DFT results

Calculations on Co3MoN4 in R3m with r2SCAN meta-GGA yield a net magnetization of 0.0 μB per atom.

With DFT-LDA, we obtain for BiCu in P2_1/c a net magnetization of 0.0 μB per atom.

With DFT (PBEsol), we obtain for Co7H in R-3m a net magnetization of 1.3 μB per atom.

Calculations on TiBN2 in Pca21 with r2SCAN meta-GGA yield a net magnetization of 0.0 μB per atom.